DFT results

Calculations on Ba3Ga4Ge2 [C2/m] (-1.5% biaxial strain in the (001) plane) with DFT (PBEsol) yield a mean density of states in a window of roughly ±0.2 eV centred on E<sub>F</sub> of 0.464 states/eV per atom, a strain energy of 4.294 meV/atom and a mean biaxial stress (tension positive) of -1.667 GPa.
Calculations on tetragonal triuranium silicide (U<sub>3</sub>Si) [No. 140] (+3.6% biaxial strain in the (100) plane) with DFT (PBEsol) yield a mean density of states in a window of roughly ±0.2 eV centred on E<sub>F</sub> of 2.380 states/eV per atom, a strain energy of 45.34 meV/atom and a mean biaxial stress (tension positive) of 10.05 GPa.
Calculations on Pt2Cu7 [P-31m] with BLYP yield a mean density of states in a window of roughly ±0.2 eV centred on E<sub>F</sub> of 0.400 states/eV per atom.
With vdW-DF2, we obtain for Ni5Cu [P-6m2] (-1.5% biaxial strain in the (0001) plane) a mean density of states in a window of roughly ±0.2 eV centred on E<sub>F</sub> of 1.554 states/eV per atom, a spin polarization near the Fermi level of -72.52 % and a highest spin magnetic moment among all atomic sites of 0.565 Bohr magnetons.
Calculations on Ta7Mo [I4/mmm] with DFT (PBEsol) yield a mean density of states in a window of roughly ±0.2 eV centred on E<sub>F</sub> of 1.186 states/eV per atom.
With r2SCAN meta-GGA, we obtain for orthorhombic ZrZnPbAl [No. 47] (-1.6% biaxial strain in the (001) plane) a mean density of states in a window of roughly ±0.2 eV centred on E<sub>F</sub> of 0.403 states/eV per atom, a strain energy of 3.611 meV/atom and a mean biaxial stress (tension positive) of -1.878 GPa.
Calculations on tetragonal MnAu<sub>3</sub> [No. 139] with HSE06 hybrid DFT (remark: not the ground state) yield a mean density of states in a window of roughly ±0.2 eV centred on E<sub>F</sub> of 0.240 states/eV per atom, a spin polarization near the Fermi level of -5.29 % and a highest spin magnetic moment among all atomic sites of 4.551 Bohr magnetons.
With optB88-vdW, we obtain for strontium hafnium niobium oxide (Sr2HfNbO6) [P4/mmm] a mean density of states in a window of roughly ±0.2 eV centred on E<sub>F</sub> of 0.248 states/eV per atom.